Computed values

compound & symmetry & functional & result \\
\hline
NaBa3RhO6 & R-3c & r²SCAN & volume scaling exponent of the magnetic moment 0.08; bulk modulus (K) 90.9 GPa \\
AuInO2 & P63/mmc & HSE & computed direct gap Eg^dir 2.47 eV; bandgap calculated with spin–orbit coupling (SOC) 0.96 eV; computed lowest direct energy gap with spin–orbit effects 2.27 eV \\
Ti4Nb2In3C3 & C2/c & r²SCAN & electric field gradient (EFG) Vzz at niobium nuclei 5.38 ×10²¹ V/m²; η of the EFG at Nb 0.14; unsigned quadrupole coupling constant (QCC) of Nb 41.7 MHz; highest Nb NQR frequency 6.93 MHz \\
Ti6Mn5Si & Pmmn & r²SCAN & volume scaling exponent of the magnetic moment 3.68; bulk modulus (K) 122 GPa \\